CCSD(T)//ωB97X-D3(BJ) run on gas-phase EI fragmentation HfFCl₂ + e⁻ → [HfCl₂]⁺ + F + 2e⁻ (remark: not checked against measurements) finished: thermochemical threshold Eth(0 K) = 14.35 eV
scalar-relativistic ωB97M-V run on two-atom system of uncharged Br and La in free space, lowest state found, E(AB) − E(A) − E(B) (remark: not checked against measurements) finished: pair potential V(r) at r = 0.7 Å = 946.3 eV, pair potential V(r) at r = 0.8 Å = 570.4 eV, pair potential V(r) at r = 0.9 Å = 361.4 eV, pair potential V(r) at r = 1 Å = 239.8 eV, pair potential V(r) at r = 1.1 Å = 163.5 eV, pair potential V(r) at r = 1.2 Å = 112.8 eV
binary-encounter-Bethe (BEB) theory on Hartree-Fock orbitals with an ωB97M-V threshold run on gaseous CoO(OH)2, name: dihydroxooxocobalt (remark: not checked against measurements; its ionization threshold is unsure; Hartree-Fock's electronic state may differ from DFT's) finished: total electron ionization cross section at 100 eV = 7.17 Å², total electron ionization cross section at 200 eV = 6.50 Å², total electron ionization cross section at 500 eV = 4.31 Å², total electron ionization cross section at 1000 eV = 2.76 Å²
optB88-vdW//rev-vdW-DF2 run on chd adsorbed on Si-terminated tetragonal WSi2(112), chd: 1,3-cyclohexadiene (remark: the same calculation in rev-vdW-DF2 missed its lab check) finished: surface binding energy of the adsorbate, Eb (negative if bound) = -2.14 eV, formation energy (reference species: CH₄(g), H₂(g)) = 4.37 eV
r2SCAN+rVV10 run on clean Ru(0001) surface, reaction Ru(tmm)(CO)3 → C7H5O3Ru* + H* (by C-H scission; Ru(tmm)(CO)3 = tricarbonyl(trimethylenemethane)ruthenium) at a full inhibitor layer of HCOOH (bound by HCOOH → CHO2* + ½ H2; 7.6 per nm²), A = 1.57 nm² per cell (remark: not checked against measurements; the inhibitors move aside, over an unknown barrier) finished: reaction energy to the adsorbed products, relative to the separated reactants = 2.28 eV
B3LYP-D4/C-PCM run on the third transition state in the aqueous cleavage of the B-O bond of B(OH)F-OSi(OH)3 (a cluster model of borosilicate glass) by water (helped by H3PO4), 3 further explicit waters, etchant at 1 mol/L, associative path; at this point: B-O breaks and H transfer finished: interatomic distance r(B-O) for the bond to the departing group = 1.942 Å, magnitude of the imaginary vibrational frequency = 211 1/cm
PBEsol on r2SCAN+rVV10 geometries run on vacuum-separated HfO₂ (100) slab containing 8 cation planes and constructed from the tetragonal structure (space group P42/nmc), Miller indices referred to a 3.6 × 3.6 × 5.2 Å cell, 3 HF adsorbed per 37 Å² surface cell on each side (remark: not checked against measurements; it may have no barrier to the lower form; only metastable) finished: surface energy γ (mean of both faces, relative to the crystal and free HF at 0 K) = -0.77 J/m², energy above the monoclinic bulk (space group P21/c), with HF referenced to the free molecule at 0 K = -85.5 meV per cation
r2SCAN run on LiRhAl2 (Fm-3m), r2SCAN structure finished: resistivity–mean free path product, constant-λ approximation = 8.37 ×10⁻¹⁶ Ω m²
LC-ωPBE-D3(BJ)/SMD//B3LYP-D4 with no outer waters run on aqueous conversion of [Co(NH2OH)(OH)(H2O)4]⁺ (octahedral, quartet, ligand bound by 1 amine N, protonated at O on N) to [Co(NH2OH)(OH)(H2O)3]⁺ (trigonal bipyramidal, quartet, ligand bound by 1 amine N, protonated at O on N), balanced by liquid water; ligand, in any protonation state: hydroxylamine (remark: not checked against measurements) finished: standard Gibbs free energy change at 25 °C = 7.6 kJ/mol
scalar-relativistic PBE0 run on two-atom system of uncharged Na and Fe in free space, lowest-lying state found, central collision (b = 0), energy in the centre-of-mass frame (remark: not checked against measurements) finished: r_min(E = 1 eV) = 1.914 Å, r_min(E = 3 eV) = 1.677 Å, r_min(E = 10 eV) = 1.382 Å, r_min(E = 30 eV) = 1.121 Å, r_min(E = 100 eV) = 0.855 Å, r_min(E = 300 eV) = 0.614 Å
optB88-vdW//r2SCAN+rVV10 run on amorphous Ta₂O₅ with 4.7 OH/nm², reaction [C4H9O3P]H* + Ru(EtCp)2 → [C4H9O3P]Ru(EtCp)* + EtCpH (Ru(EtCp)2 = bis(ethylcyclopentadienyl)ruthenium) at a full inhibitor layer of butylphosphonic acid (bound by BuPO3H2 + OH* → PC4H10O3* + H2O; 4.7 per nm²), A = 1.27 nm² per cell (remark: not checked against measurements; from a constrained structure, not a true saddle; one patch of a glass that a learned potential made; the slab has a lower form) finished: ΔE‡ relative to the separated reactants = 5.03 eV, activation barrier relative to the adsorbed state = 5.98 eV
RPBE + transition-state theory with r2SCAN vibrations run on Re₂Al (I4/mmm), interstitial Re (Reᵢ) (remark: the same calculation in r2SCAN missed its lab check on diffusion in compounds; a lower path may exist) finished: base-10 logarithm of the point-defect diffusivity (cm²/s) at 300 °C for migration within the basal plane = -8.5